DFT results

Within MS-B86bl, a triclinic Y6NiBr10(010) slab [P-1] (8.1 Å film) (remark: doubtful: it includes the strain energy of another functional's geometry) is found to have a surface energy γ of 0.0 J/m2.

Within MACE-MPA-0 (machine-learned potential), a tetragonal LaTiGe(100) slab [P4/nmm] (6.2 Å film) is found to have a surface energy γ of 1.2 J/m2.

Within TPSS, the (100) surface of Cd2SeTe [Pmn21] (8.9 Å film) (remark: doubtful: it includes the strain energy of another functional's geometry) is found to have a surface energy γ of 0.2 J/m2.

a tetragonal BaPdInSn2(100) slab [I4mm] (7.3 Å film) was studied in DFT-r2SCAN, where its surface energy γ equals 0.7 J/m2.

a tetragonal CaPtZnAl2(100) slab [I4mm] (6.2 Å film) was studied in DFT-PBEsol, where its surface energy γ equals 1.2 J/m2.

a tetragonal BaMg2AuZn(100) slab [I4mm] (9.0 Å film) was studied in DFT-HSE06 (remark: doubtful: it includes the strain energy of another functional's geometry), where its surface energy γ equals 0.6 J/m2.

a trigonal Ru2CoAl3(10-10) slab [P-3m1] (10.8 Å film) was studied in DFT-r2SCAN, where its surface energy γ equals 2.9 J/m2.

a rhombohedral Ag3Ga2(10-11) slab [R-3] (12.0 Å film) was studied in PET-MAD-S 1.6 (machine-learned potential) (remark: doubtful: the cells may differ in a second way, such as a distortion that only some of them made, so their differences needn't come from the stated change), where its surface energy γ equals 0.5 J/m2.